## GaClF₂···AlCl₂F product complex formed by gas-phase ligand exchange between GaF₃ and AlCl₃, spin multiplicity 1
PBE0-D3(BJ)//ωB97X-D3(BJ) results
remark: not checked against measurements
enthalpy relative to the separated reactants at 298 K: -233.2 kJ mol⁻¹

## clean (1̄11) surface of monoclinic HfO₂, ordered monolayer of the thiol C18H38S (R-SH → RS* + H*, R = octadecyl, H* on a surface anion), 2.29 × 10¹⁴ molecules/cm², 1 per cell
rev-vdW-DF2 results
remark: this kind of calculation missed its lab check; such changes were mostly too negative
ΔΦ (vacuum level shift, no band bending): -0.89 eV

## am-InGaZnO₄ with a surface OH concentration of 6.9 per nm², O atom (in MoO2; bonded to Mo; accepting an H bond from O; one of 2 alike) of the adsorbed product of the step O-H* + O-MoO2Cl* → (O)2MoO2* + HCl (earlier: MoO2Cl2 binds at O-H and loses Cl as HCl), adsorbed at a surface density of 0.86 × 10¹⁴ per cm²
HSE06 ΔSCF on r²SCAN+rVV10 geometries results
remark: its lab check passed, but had no case like this; one small patch, and a learned potential made the glass; the surface is metastable, as it has a lower form; the product may have lower forms
O 1s binding energy (referenced to the vacuum level of the adsorbate-free surface, calibrated to one measured line): 535.39 eV
O 1s CLS relative to the substrate component: 0.85 eV

## bare (0001) face of beta-Si₃N₄, C atom (bonded to H and 2 C) of intact adsorbed aniline, adsorbed at a surface density of 0.67 × 10¹⁴ per cm²
r²SCAN+rVV10 results
remark: the surface is metastable, as it has a lower form
C–H bond length: 1.08 angstrom
d_min(C–C): 1.34 angstrom
largest bonded C–C distance: 1.47 angstrom
z coordinate relative to the highest non-hydrogen atom of the slab without adsorbate: 1.7 angstrom

## monoclinic gallium sesquioxide, N-for-O substitution neighboring a N-for-O substitution (NO–NO), charge 0, at a 3-fold site of O, C2h symmetry, atom: the other of the defect's two N, with 1 N and 3 Ga as neighbours
PBEsol at r²SCAN's lattice results
highest local vibrational mode (LVM) frequency with only this atom allowed to move: 651 cm^-1

## gas-phase dissociation Mo(O)EtCl⁻ (rearranged) → MoOCl⁻ + C2H5
ωB97M-V//ωB97X-D3(BJ) results
remark: not checked against measurements; a ground state's spin is unsure
0 K dissociation energy: 3.57 eV

## F-terminated α-cristobalite SiO₂(101) (4.9 F nm⁻²), etch step (*O)3SiF + ClF3(g) → (*O)2SiF2 + *OClF2 (ClF3 breaking the Si-O back bond), lateral cell size: 1.63 nm²
HSE06-D3(BJ)//r²SCAN+rVV10 results
computed Eg of the thin slab before reaction, surface states included: 8.23 eV
energy of the highest occupied state of the initial slab, referenced to vacuum: -10.3 eV
slab LUMO energy vs. vacuum before the reaction step: -2.07 eV
computed thin-slab bandgap (transition state, surface states included): 4.40 eV

## the reaction Ti(N(CH3)2)(NH2)* → Ti(HN(CH3)2)(NH)* on N/Ti-terminated TiN(100)
r²SCAN+rVV10//rev-vdW-DF2 results
remark: this method puts whole depositions too far uphill
reaction energy at infinite separation of the adsorbed species: 1.37 eV

## a shorted capacitor of wurtzite Al0.67Sc0.33N (0001) between Al(111) electrodes, 8 cation planes thick, ordered alloy with zigzag chains of the rarer cation, fcc Al strained to fit the film, abrupt single-domain model, with 1/3 F added for each outermost cation at its top interface, at the bottom electrode
RPBE on r²SCAN+rVV10 geometries results
remark: the same calculation in r2SCAN+rVV10 missed its lab check; an electrode reconstructed; includes any change in the interface's bonding
ferroelectric modulation of the electron barrier height (polarisation away from minus towards the electrode): -0.21 eV

## gas-phase reaction Hf(CH3O)3Cp + cyclo[NHSiH2NHSiH2] → Hf(cyclo[NSiH2NHSiH2])(CH3O)3 + CpH, second reactant: a molecular model of a silazane ring of two Si; surface modeled: silicon nitride
ωB97M-V//ωB97X-D3(BJ) results
remark: not checked against measurements; a structure keeps a stray imaginary mode
ΔH_rxn at 298 K: 49.9 kJ mol⁻¹
reaction free energy ΔG at 100 °C and 1 bar: 40.1 kJ mol⁻¹
reaction free energy ΔG at 200 °C and 1 bar: 38.5 kJ mol⁻¹
reaction free energy ΔG at 300 °C and 1 bar: 37.1 kJ mol⁻¹
reaction free energy ΔG at 400 °C and 1 bar: 36.0 kJ mol⁻¹

## gas-phase electron-impact dissociative ionization PCl₂Br + e⁻ → Cl⁺ + PClBr + 2e⁻
r²SCAN-D4//ωB97X-D3(BJ) results
remark: not checked against measurements
thermochemical threshold Eth(0 K): 16.23 eV

## CaCu5-type SrPt₅, r2SCAN-optimized geometry
r²SCAN with spin–orbit coupling results
ρλ along the a axis at constant λ: 17.6 ×10⁻¹⁶ Ω m²
c-axis ρ₀λ figure of merit in the constant-mean-free-path approximation: 11.6 ×10⁻¹⁶ Ω m²
constant-mean-free-path ρλ (harmonic mean over the three principal axes): 15.0 ×10⁻¹⁶ Ω m²

## SnO2 (P42/mnm) with Ta on 2.08% of the Sn sites (5.7×10²⁰ cm⁻³), periodic array of neutral dopants, at the undoped r2SCAN lattice
r²SCAN results
remark: not checked against measurements
mean Δa/a0 (free cell): 0.108 %
relative change in lattice parameter c on relaxing the cell: 0.105 %
strain normal to the c axis if the cell were allowed to relax: 0.110 %
(Δa/a)/N_dopant: 1.88 Å^3
computed bandgap shift caused solely by the dopants' lattice strain: -0.038 eV

## Ru(tmm)(CO)2 adsorbed on Ru(0001) precovered with 9.8 O per nm², 1.02 nm² cell, tmm: trimethylenemethane
optB88-vdW//rev-vdW-DF2 results
remark: the same calculation in rev-vdW-DF2 missed its lab check on clean surfaces
formation energy referenced to solid Ru and gas-phase CH₄, H₂O and H₂: 6.64 eV
ΔΔE_ads vs. clean surface (positive = weaker binding): 1.42 eV

## the gas-phase reaction Al(C2H5)2Cl → Al(C2H5)Cl + C2H5
a collision-limit estimate on r²SCAN-D4//PBE0-D3(BJ) with Lindemann falloff results
remark: not checked against measurements
log10 of an upper bound on the rate constant in s⁻¹ at 300 °C, in 100 Pa of N₂: -6.3

## oxygen vacancy (V_O) close to the interface between amorphous HfO₂ and amorphous InGaZnO₄, site in the amorphous InGaZnO₄ film, 2.7 Å off interface 1, bonds to 1 gallium, 1 indium and 1 zinc
HSE06 results
remark: one site in one model; one charge is only metastable; the glass itself may hold the carrier; a lower structure may be missing; this method missed its lab check
Fermi level above the amorphous HfO₂ VBM at which charge states +2 and 0 have equal formation energy: 2.47 eV
trap depth below the conduction band of amorphous HfO₂, +2/0 transition: 3.08 eV